Computed values

Compound & Symmetry & Case & Theory & Remark & Result \\
\hline
wurtzite-derived Mg2PN3 & - & substitutional Sb on the Mg site (Sb_Mg), 12.5% Sb doping & vdW-DF2 & - & net μ_spin per cell 0.999 μB; largest atomic spin magnetic moment 0.270 μB \\
SrCaZnPAs & Cmc21, No. 36 & neutral Zn-on-P antisite (Zn_P), 30-site supercell & r²SCAN+D3(BJ)-ATM & - & net μ_spin per cell 1 μB \\
MnSb4Se7 & C2/m, No. 12 & substitutional As on the Se site (As_Se) (next to 1 Mn and 3 Sb), sublattice concentration 1/21 & DFT (r2SCAN) & not the ground state & net μ_spin per cell 14 μB; largest atomic spin magnetic moment 4.310 μB \\
Pd9NiSn2 intermetallic & P4/mmm, No. 123 & substitutional Al on the Sn site (Al_Sn), sublattice concentration 1/4 & DFT (r2SCAN) & doubtful: the cells may be in different spin or electronic states, so their differences needn't come from the stated change & net μ_spin per cell 4.261 μB \\
scandium tantalum oxide (ScTaO4) & Pmn21, No. 31 & substitutional P on the O site (P_O) (site 2 of 4), sublattice concentration 1/16 & r²SCAN+D3(BJ)-ATM & - & net μ_spin per cell 1 μB; largest atomic spin magnetic moment 0.499 μB \\
gadolinium bismuth oxide (GdBiO3) & Cm, No. 8 & neutral O vacancy (V_O) (site 2 of 4), 30-site supercell & DFT (r2SCAN) & - & net μ_spin per cell 42 μB; largest atomic spin magnetic moment 6.908 μB \\
rubidium potassium iron selenide (RbKFe2Se4) & C2, No. 5 & substitutional Pb on the Fe site (Pb_Fe) (site 2 of 2), sublattice concentration 1/8 & HLE17 & - & net μ_spin per cell 4.006 μB; largest atomic spin magnetic moment 3.443 μB \\
cadmium indium selenide (CdIn2Se4) & I-42m, No. 121 & neutral In vacancy (V_In) (site 2 of 2), 28-site supercell & AM05 & - & net μ_spin per cell 1.001 μB; largest atomic spin magnetic moment 0.199 μB \\
Mg3BN3 & P4/mmm & Mn substituting for B, 1 in 8 & DFT (PBEsol) & - & net μ_spin per cell 0.000 μB \\
open-framework Si (Si24) & - & Re on a lattice site (Re_Si) (site 2 of 3), sublattice concentration 1/36 & DFT (PBEsol) & doubtful: the moment doesn't fit the electron count, so bands are partly filled on this k-mesh & net μ_spin per cell 0.778 μB; largest atomic spin magnetic moment 0.394 μB \\
rubidium chromium hydride (Rb2CrH5) & P4/mmm, No. 123 & substitutional Co on the Cr site (Co_Cr), sublattice concentration 1/4 & DFT (LDA) & not the ground state & net μ_spin per cell 9 μB; largest atomic spin magnetic moment 3.203 μB \\
C40 CrSi2 & - & substitutional Zn on the Si site (Zn_Si), sublattice concentration 1/18 & DFT (PBEsol) & doubtful: the moment doesn't fit the electron count, so bands are partly filled on this k-mesh & net μ_spin per cell 0.536 μB; largest atomic spin magnetic moment 0.073 μB \\
ZnWO4 & P2/c & As substituting for W, 1 in 4 & AM05 & - & net μ_spin per cell 1 μB; largest atomic spin magnetic moment 0.270 μB \\
α-AgGaO2 & R-3m, No. 166 & substitutional W on the Ga site (W_Ga), sublattice concentration 1/7 & optB88-vdW & doubtful: the moment doesn't fit the electron count, so bands are partly filled on this k-mesh & net μ_spin per cell 2.261 μB; largest atomic spin magnetic moment 1.544 μB \\
silver molybdenum oxide (Ag2Mo2O7) & P-1, No. 2 & substitutional Mn on the Ag site (Mn_Ag) (5-fold site), sublattice concentration 1/8 & r²SCAN+rVV10 & doubtful: the moment doesn't fit the electron count, so bands are partly filled on this k-mesh & net μ_spin per cell 4.667 μB; largest atomic spin magnetic moment 4.181 μB \\
rubidium sodium thallium fluoride (Rb2NaTlF6) & Fm-3m, No. 225 & neutral Tl vacancy (V_Tl), 40-site supercell & TASK & doubtful: the cell's symmetry or starting geometry may have kept it from a lower structure & net μ_spin per cell 3 μB; largest atomic spin magnetic moment 0.404 μB \\
Lu2Ti2O7 & C2/m & Ca substituting for Lu, 1 in 6 & DFT (PBEsol) & doubtful: the moment doesn't fit the electron count, so bands are partly filled on this k-mesh & net μ_spin per cell 0.624 μB; largest atomic spin magnetic moment 0.053 μB \\
Ga6N2P3As & P3m1, No. 156 & neutral Ga vacancy (V_Ga) (next to 3 N and 1 P), 48-site supercell & DFT (r2SCAN) & doubtful: the moment doesn't fit the electron count, so bands are partly filled on this k-mesh & net μ_spin per cell 1.446 μB; largest atomic spin magnetic moment 0.544 μB \\
γ-TeO2 & - & substitutional Ga on the Te site (Ga_Te), sublattice concentration 1/8 & DFT (PBEsol) & - & net μ_spin per cell 1 μB; largest atomic spin magnetic moment 0.176 μB \\
cubic AlP & - & substitutional W on the Al site (W_Al), sublattice concentration 1/27 & DFT (PBEsol) & doubtful: the moment doesn't fit the electron count, so bands are partly filled on this k-mesh & net μ_spin per cell 1.75 μB; largest atomic spin magnetic moment 0.728 μB \\
RhTeBr & P3m1 & Pd substituting for Rh, 1 in 9 & DFT (LDA) & doubtful & net μ_spin per cell 0.001 μB; largest atomic spin magnetic moment 0.000 μB \\
wurtzite MgTe & - & substitutional Hf on the Mg site (Hf_Mg), sublattice concentration 1/18 & PBEsol+SOC & doubtful: the moment doesn't fit the electron count, so bands are partly filled on this k-mesh & net μ_spin per cell 1.879 μB; largest atomic spin magnetic moment 0.968 μB; maximum absolute m_orb over all atomic sites 0.314 μB \\
K2FeO6I & Fm-3m, No. 225 & neutral O vacancy (V_O), 40-site supercell & DFT (r2SCAN) & not the ground state & net μ_spin per cell 20 μB; largest atomic spin magnetic moment 4.028 μB \\
magnesium manganese nitride (Mg3MnN3) & P3, No. 143 & neutral Mn-on-Mg antisite (Mn_Mg), 42-site supercell & DFT (PBEsol) & - & net μ_spin per cell 5 μB; largest atomic spin magnetic moment 3.314 μB \\